Formula	Space group	Functional	Remark	Magnetization M [μB per atom]
Na2MoO4	Fd-3m	r2SCAN	-	0.00
Li2Si2O5	Aem2	r2SCAN	-	0.00
cubic lanthanum oxide fluoride	F$\bar{4}$3m	r2SCAN	-	0.00
Bi$_{2}$SF$_{4}$	R3m	r2SCAN+rVV10	-	0.00
Y2PtO5	C2/m	PBEsol	-	0.00
K$_{2}$In$_{2}$BiSb	P4/nmm	r2SCAN+rVV10	-	0.00
Ge$_{5}$SeS$_{4}$	R3m	r2SCAN	-	0.00
Tl8SeSBr4	I-4	r2SCAN	-	0.00
Pt$_{3}$B$_{8}$S$_{14}$	P$\bar{3}$	r2SCAN+rVV10	-	0.00
CoGa(BO3)2	R-3	r2SCAN+U	-	0.00
NaLiTe$_{6}$	P3m1	r2SCAN+rVV10	-	0.00
zinc metasilicate ilmenite	-	HSE06	-	0.00
Hf$_{2}$Pt$_{2}$InSb	I$\bar{4}$2d	r2SCAN	-	0.00
BaPrCuS$_{3}$	Cmcm	r2SCAN+rVV10	4f moments left out	0.00
SrLa$_{5}$BiSe$_{7}$	P1	r2SCAN	-	0.00
MgAs$_{2}$Te$_{4}$	R$\bar{3}$m	vdW-DF-cx	-	0.00